Simulation summary

According to HSE06, a vacancy on an As site with H incorporated, near the interface of Al$_{2}$O$_{3}$ on In$_{0.5}$Ga$_{0.5}$As(001) with As termination (1.1 Å beneath the top (001) surface of In$_{0.5}$Ga$_{0.5}$As, As-terminated, in contact with Al$_{2}$O$_{3}$, interface 1) (remark: one site in one model; not checked against measurements) has a binding energy (positive if bound) relative to a free H atom (charge +2 before and after) of 3.31 eV, a binding energy (positive if bound) relative to a free H atom (charge +1 before and after) of 2.32 eV, a binding energy (positive if bound) relative to a free H atom (Fermi level at the VBM of In0.5Ga0.5As) of 2.77 eV, a binding energy (positive if bound) relative to a free H atom (Fermi level at mid-gap of In0.5Ga0.5As) of 2.84 eV and a binding energy (positive if bound) relative to a free H atom (Fermi level at the CBM of In0.5Ga0.5As) of 2.58 eV.

At the HSE06 level, Si on Ga's site with added H near the interface of pseudomorphic Al0.25Ga0.75N on GaN(0001) (4.2 Å into the Al0.25Ga0.75N from interface 1, the Ga face, (0001), of GaN against Al0.25Ga0.75N) (remark: one site in one model; not checked against measurements) shows a binding energy (positive if bound) relative to a free H atom (Fermi level at the CBM of GaN) of 1.15 eV.

At the HISS level, F on N's site with added H near the interface of Si3N4 on the polar faces of GaN (depth 3.2 Å in the GaN, Ga-polar (0001) face against Si$_{3}$N$_{4}$, interface 1) (remark: one site in one model; its depth differs with its charge; not checked against measurements) shows a binding energy (positive if bound) relative to a free H atom (charge +2 before and after) of 0.23 eV and a binding energy (positive if bound) relative to a free H atom (Fermi level at the VBM of GaN) of 3.02 eV.

At the HSE06 level, C substituting for O, with H added, near the a-Al$_{2}$O$_{3}$/a-InGaZn$_{4}$O$_{7}$ interface (at a depth of 1.9 Å in amorphous InGaZn$_{4}$O$_{7}$ from interface 1) (remark: one site in one model; includes a wider rearrangement of the stack; not checked against measurements) shows a binding energy (positive if bound) relative to a free H atom (charge +3 before and after) of 2.30 eV, a binding energy (positive if bound) relative to a free H atom (charge +1 before and after) of 3.18 eV, a binding energy (positive if bound) relative to a free H atom (charge -1 before and after) of 2.72 eV and a binding energy (positive if bound) relative to a free H atom (Fermi level at the CBM of amorphous InGaZn4O7) of 2.54 eV.